We ran r2SCAN molecular dynamics on the recoil ejection of H from the surface of a-Al2O3 with OH (reconstructed) (single recoil event of 6.896 eV, outermost H knocked outward at 0° to the surface normal, 1 H-O bond to the substrate, 1.11 nm² supercell at 0 K) (remark: a learned potential made the glass) and found that its kinetic energy of the H along the normal (at 1.53 fs) is 5.39 eV, its kinetic energy of the H along the normal (at 3.38 fs) is 2.72 eV, its kinetic energy of the H along the normal (at 6.3 fs) is 0.88 eV, its kinetic energy of the H along the normal (at 11.68 fs) is 0.26 eV and its kinetic energy of the H along the normal (at 19.29 fs) is 0.18 eV.